First-principles data

zinc-blende Si0.5Ge0.5 [F-43m], +1.6% biaxial strain in the (001) plane, other dimensions held by DFT-PBEsol => mean nearest-neighbour distance 2.424 angstrom, shortest bond length from Ge to its first coordination sphere 2.424 angstrom, longest Ge bond length in the first coordination shell 2.424 angstrom
InGa2As2Sb [I-4m2], +3.6% shear strain between [110] and [001] by DFT-PBEsol => mean nearest-neighbour distance 2.529 angstrom, shortest bond length from Sb to its first coordination sphere 2.609 angstrom, longest Sb bond length in the first coordination shell 2.634 angstrom
NaCuSe [P4/nmm], +2.4% uniaxial strain along [110], other dimensions held by DFT-PBEsol => mean nearest-neighbour distance 2.665 angstrom, shortest bond length from Se to its first coordination sphere 2.519 angstrom, longest Se bond length in the first coordination shell 2.519 angstrom
ordered Cd0.5Zn0.5S [P3m1], +3% biaxial strain in the (10-10) plane, other dimensions held by DFT-PBEsol => mean nearest-neighbour distance 2.428 angstrom, shortest bond length from Cd to its first coordination sphere 2.526 angstrom, longest Cd bond length in the first coordination shell 2.578 angstrom
HfZr2NbO8 [Amm2], on the lattice of HfZr2GeO8 by DFT-PBE => mean nearest-neighbour distance 2.030 angstrom, ⟨d⟩ from the Nb site to its 4 NNs 2.011 angstrom
Fe2PCl, 2D form, -1% uniaxial strain along a shortest lattice vector by DFT-PBEsol (remark: doubtful: the cells may differ in a second way, such as a distortion that only some of them made, so their differences needn't come from the stated change) => mean nearest-neighbour distance 2.292 angstrom, thickness between the outermost atoms 3.130 angstrom, shortest bond length from Fe to its first coordination sphere 2.261 angstrom, longest Fe bond length in the first coordination shell 2.430 angstrom, in-plane strain perpendicular to the loading direction 2.242 %
TaW3Se5Te3 [Pm], +1.5% uniaxial strain along [100], other dimensions held by PBE+D3(BJ) (remark: doubtful: the cell may not be fully relaxed) => mean nearest-neighbour distance 2.599 angstrom, shortest bond length from Te to its first coordination sphere 2.724 angstrom, longest Te bond length in the first coordination shell 2.779 angstrom
MnVAs2 [P-3m1], on the lattice of MnVSb2 by DFT-PBE => mean nearest-neighbour distance 2.726 angstrom, ⟨d⟩ from the As site to its 6 NNs 2.730 angstrom
ordered Au2S0.5Se0.5 [Amm2] by DFT-PBE (remark: doubtful) => mean nearest-neighbour distance 2.435 angstrom, lattice parameter along the a axis 7.422 angstrom, lattice constant c 8.896 angstrom
Mg2ZnO3 [I4/mmm], +1.5% biaxial strain in the (001) plane, other dimensions held by DFT-PBEsol => mean nearest-neighbour distance 2.107 angstrom, shortest bond length from Mg to its first coordination sphere 2.095 angstrom, longest Mg bond length in the first coordination shell 2.151 angstrom
ZnGa6SiN8 [P-42m], +2.4% shear strain between [110] and [001] by DFT-PBEsol => mean nearest-neighbour distance 1.867 angstrom, shortest bond length from Si to its first coordination sphere 1.768 angstrom, longest Si bond length in the first coordination shell 1.779 angstrom
Rb2NiTe2 [Immm], +4.5% shear strain between [100] and [010] by DFT-PBE => mean nearest-neighbour distance 3.003 angstrom, shortest bond length from Rb to its first coordination sphere 3.685 angstrom, longest Rb bond length in the first coordination shell 4.750 angstrom